Computed values

When rhombohedral Rb2HfCl6 [R-3] is calculated with BLYP, the volume is 33.6 Å³/atom.
We ran LDA on tetragonal LiPbTeF [P4/nmm] (under 6 GPa pressure) and found that its volume is 18.6 Å³/atom.